DFT results

| Formula | Space group | Case | Theory | Remark | Result |
|---|---|---|---|---|---|
| β-Ga2O3 | C2/m | Ni on Ga's site, on the Ga site with 6 O neighbours at a mean 2.00 Å, net spin 1 μB at charge 0 and 2 μB at charge -1 | HSE06 + one-dimensional multiphonon theory | a lower electronic state was found; the host also self-traps holes; from an extrapolated curve; other routes probably dominate; such values missed their lab check badly, and real capture can be far faster | hole capture cross-section σp at room temperature via direct multiphonon emission, defect charge q = -1 before capture 3.8e-15 cm²; hole capture cross-section σp at 150 K via direct multiphonon emission, defect charge q = -1 before capture 4.5e-15 cm²; hole capture cross-section σp at 450 K via direct multiphonon emission, defect charge q = -1 before capture 4.4e-15 cm²; direct multiphonon rate coefficient for hole capture at room temperature into the defect with initial charge q = -1 2.3e-08 cm³/s; Ea of the hole-capture cross-section σp(T) around 300 K (initial charge state q = -1) 0.00 eV |
| Si-terminated hexagonal MoSi2(10-11) with one Mo atom 1.2 Å below the surface replaced by Ta | - | - | rev-vdW-DF2 | - | Δz of Ta from the topmost clean-surface atoms (positive outward) -1.08 angstrom; Ta off-centering distance 0.12 angstrom; closest tantalum–silicon contact distance 2.56 angstrom; QTAIM charge of Ta 0.84 e; max. host atom displacement 0.08 angstrom |
| HfO2:(La,Nb) in the polar Pca2₁ phase, on 6.25% and 6.25% of cation sites respectively | - | single-domain (001) epitaxial film at 0% in-plane biaxial strain, single Hf28La2Nb2O64 SQS, 1 ∥ long axis, 3 ∥ polarization defined relative to the fluorite phase | r²SCAN+rVV10 | not checked against measurements | piezoelectric stress coefficient e33 -1.60 C m⁻²; piezoelectric stress coefficient e31 -1.94 C m⁻²; piezoelectric stress coefficient e32 -1.51 C m⁻²; piezoelectric stress coefficient e15 -0.28 C m⁻²; piezoelectric stress coefficient e24 0.70 C m⁻² |
| Ga-Zn-O in the amorphous phase (Ga:Zn at. ratio 2:1) | - | 11 non-hydroxyl O atoms (those within 4 Å of the defect) at interstitial H (charge +1; as a hydroxyl; nearest metals Zn at 2.2 Å, Zn at 2.4 Å, Zn at 2.5 Å, Ga at 2.7 Å and Zn at 2.9 Å) | DFT (r2SCAN) | not checked against measurements; a learned potential made the glass; without the cell's charged background, about 0.2 eV higher per unit of positive charge | average O 1s XPS binding-energy shift (initial-state approximation, referenced to the same atoms without the defect) 0.20 eV |
| non-crystalline In–Ga–Zn oxide with [In]:[Ga]:[Zn] = 2:1:1 | - | H on metal at an O vacancy holding two H (charge 0) | LAK on r²SCAN geometries | such values missed their lab check, which had only other elements; a learned potential made the glass; some sites include a lasting rearrangement of the glass | average absolute value of C_Q(²H) across 12 sites 0.061 MHz; unsigned quadrupolar coupling C_Q of the ²H nucleus, lowest value among 12 sites 0.027 MHz; max. absolute ²H QCC (C_Q, 12 sites) 0.092 MHz; 1σ spread in the magnitude of C_Q(²H) across 12 sites 0.023 MHz |
| Si(111) terminated with one H per outermost Si atom | - | etch step (*Si)SiI3 + I(g) → *Si• + SiI4(g) (I• breaking the last Si-Si back bond), surface area of 1.15 nm² per cell | HSE06-D3(BJ)//r²SCAN+rVV10 with a ωB97M-V cluster correction | not checked against measurements; without the halogen atom's spin-orbit coupling | reaction energy from the separated reactants to the separated products 0.19 eV |
| cubic boron arsenide | - | P_B, defects of charge +2 at 1 × 10²⁰ cm⁻³, no scattering by free electrons or holes | HSE06 (partly with r²SCAN force constants) + T-matrix and Boltzmann transport | the same calculation in r2SCAN missed its lab check on dopants that give free carriers; from a small supercell, whose images affect the defect strongly | mean inverse phonon lifetime at 1.5 THz from defect-induced force-constant changes alone 0.042 ns⁻¹; mean inverse phonon lifetime at 2 THz from defect-induced force-constant changes alone 0.16 ns⁻¹; mean inverse phonon lifetime at 3 THz from defect-induced force-constant changes alone 1.3 ns⁻¹; mean inverse phonon lifetime at 4 THz from defect-induced force-constant changes alone 12 ns⁻¹; mean inverse phonon lifetime at 6 THz from defect-induced force-constant changes alone 37 ns⁻¹; mean inverse phonon lifetime at 8 THz from defect-induced force-constant changes alone 13 ns⁻¹ |
| Be (beryllium) | No. 194 | shear displacement of 1/3[-12-10] across the (10-10) slip plane | PBEsol on r²SCAN geometries | not checked against measurements | unstable stacking fault energy γ_usf with relaxation only normal to the slip plane 1069 mJ/m² |